Computed values

When the elementary step (CH₃)₃CNH₂* → CH₃C(CH₂)(CH₃)NH₂* + H* on CH₂CHCH₂-covered Mo(110) with 2.7 preadsorbed CH₂CHCH₂ per nm² (1.12 nm² cell) is calculated with RPBE//rev-vdW-DF2 (remark: any barrier to entering the layer is left out), the transition-state energy referenced to the vapour-phase reactant is 1.29 eV.